Simulation summary

Formula & Symmetry & Functional & Average unscreened plasma frequency [eV] \\
\hline
LuHfIr2 & No. 123 & r²SCAN, from the Fermi surface & 4.89 \\